Simulation summary

Formula  Space group  Case  Functional  Result
cubic RuGe  Pm-3m  (110)-oriented surface  learned potential, on a structure that it relaxed and DFT didn't  E_ads(H) (MLIP relaxation and energy) -0.20 eV; E_ads(CH3) from MLIP relaxation 0.75 eV; ΔE_ads(H) − ΔE_ads(CH3) (MLIP energies, MLIP-relaxed geometry) -0.95 eV
tetragonal Ni2ErAs2  I4/mmm  (103)-oriented surface  learned potential, on a structure that it relaxed and DFT didn't  E_ads(H) (MLIP relaxation and energy) 0.36 eV; E_ads(CH3) from MLIP relaxation 0.86 eV; ΔE_ads(H) − ΔE_ads(CH3) (MLIP energies, MLIP-relaxed geometry) -0.50 eV
trigonal Ga3NiCo  P3m1  (10-10)-oriented surface  learned potential, on a structure that it relaxed and DFT didn't  E_ads(H) (MLIP relaxation and energy) -0.36 eV; E_ads(CH3) from MLIP relaxation 0.43 eV; ΔE_ads(H) − ΔE_ads(CH3) (MLIP energies, MLIP-relaxed geometry) -0.79 eV
orthorhombic cobalt monophosphide  -  (011)-oriented surface  PET-MAD, on a structure that it relaxed and DFT didn't  E_ads(H) (MLIP relaxation and energy) -0.34 eV; E_ads(S) (MLIP relaxation and energy) -0.32 eV; adsorption energy of H relative to that of S from a machine-learned potential (structures relaxed with the same potential) -0.02 eV
hexagonal Pb3Pt  P63/mcm  (10-10)-oriented surface  PET-MAD, on a structure that it relaxed and DFT didn't  E_ads(H) (MLIP relaxation and energy) 0.15 eV
trigonal TiTeS  P3m1  (0001)-oriented surface  learned potential, on a structure that it relaxed and DFT didn't  E_ads(H) (MLIP relaxation and energy) 0.52 eV; E_ads(S) (MLIP relaxation and energy) 1.25 eV; adsorption energy of H relative to that of S from a machine-learned potential (structures relaxed with the same potential) -0.73 eV
RhTe  P63/mmc  (10-10) surface  PET-MAD, on a structure that it relaxed and DFT didn't  E_ads(H) (MLIP relaxation and energy) -0.32 eV; E_ads(CO) from MLIP relaxation -1.52 eV; ΔE_ads(H) − ΔE_ads(CO) (MLIP energies, MLIP-relaxed geometry) 1.20 eV
umangite (Cu3Se2)  -  (001)-oriented surface  learned potential, on a structure that it relaxed and DFT didn't  E_ads(H) (MLIP relaxation and energy) 0.29 eV; E_ads(CH3) from MLIP relaxation 0.78 eV; ΔE_ads(H) − ΔE_ads(CH3) (MLIP energies, MLIP-relaxed geometry) -0.50 eV
orthorhombic molybdenum borocarbide (Mo2BC)  Cmcm  (010)-oriented surface  PET-MAD, on a structure that it relaxed and DFT didn't  E_ads(H) (MLIP relaxation and energy) -0.10 eV; E_ads(C) (MLIP relaxation and energy) 2.84 eV; E_ads(CH3) from MLIP relaxation 0.49 eV
PtPb4  P4/nbm  (001) surface  PET-MAD, on a structure that it relaxed and DFT didn't  E_ads(H) (MLIP relaxation and energy) 0.43 eV
trigonal Cu2TiP2  P-3m1  (0001)-oriented surface  learned potential, on a structure that it relaxed and DFT didn't  E_ads(H) (MLIP relaxation and energy) 0.49 eV; E_ads(OH) from MLIP relaxation 0.79 eV; ΔE_ads(H) − ΔE_ads(OH) (MLIP energies, MLIP-relaxed geometry) -0.30 eV
hexagonal tungsten carbide  P-6m2  (10-10)-oriented surface  learned potential, on a structure that it relaxed and DFT didn't  E_ads(H) (MLIP relaxation and energy) -1.38 eV; E_ads(N) (MLIP relaxation and energy) -1.23 eV; adsorption energy of H relative to that of N from a machine-learned potential (structures relaxed with the same potential) -0.15 eV
orthorhombic RhZrP  Pnma  (210)-oriented surface  PET-MAD, on a structure that it relaxed and DFT didn't  E_ads(H) (MLIP relaxation and energy) -0.60 eV; E_ads(CO) from MLIP relaxation -1.64 eV; ΔE_ads(H) − ΔE_ads(CO) (MLIP energies, MLIP-relaxed geometry) 1.03 eV
monoclinic Ga3NiCo2  P21/m  (010)-oriented surface  learned potential, on a structure that it relaxed and DFT didn't  E_ads(H) (MLIP relaxation and energy) -0.31 eV; E_ads(CH3) from MLIP relaxation 0.86 eV; ΔE_ads(H) − ΔE_ads(CH3) (MLIP energies, MLIP-relaxed geometry) -1.16 eV
tetragonal In5CoGd  P4/mmm  (001)-oriented surface  learned potential, on a structure that it relaxed and DFT didn't  E_ads(H) (MLIP relaxation and energy) -0.48 eV; E_ads(CH3) from MLIP relaxation 0.06 eV; ΔE_ads(H) − ΔE_ads(CH3) (MLIP energies, MLIP-relaxed geometry) -0.54 eV
hexagonal Pd6SiSb2  P-62m  (10-10)-oriented surface  PET-MAD, on a structure that it relaxed and DFT didn't  E_ads(H) (MLIP relaxation and energy) -0.26 eV; E_ads(S) (MLIP relaxation and energy) -0.94 eV; adsorption energy of H relative to that of S from a machine-learned potential (structures relaxed with the same potential) 0.68 eV